## TaWMo2Se8 in P-6m2, hexagonal, -2.4% biaxial strain parallel to (0001), zero out-of-plane strain
LDA results
DOS within ~0.4 eV of EF: 0.220 states/eV per atom

## SnMoS4 in P2/m, on the lattice of SnMoSe4
rev-vdW-DF2 results
DOS within ~0.2 eV of EF: 0.371 states/eV per atom

## CdPt7 in Fm-3m, cubic
PBEsol results
remark: doubtful
DOS within ~0.2 eV of EF: 1.095 states/eV per atom

## Al5P4Sb in I-4, tetragonal
revPBE+D3 results
remark: without LO-TO splitting
maximum zone-center phonon frequency (no LO-TO splitting): 435 1/cm